DFT results

formula  symmetry  system  theory  density of states within about 0.2 eV of the Fermi level [states/eV per atom]
Zn₂IrGe  P6₃/mmc  (0001)-oriented surface, 12.3 Å film  v2-sregTM  0.205
Sc5CN4  I4/m  (001) surface, 9.0 Å film  TM  0.415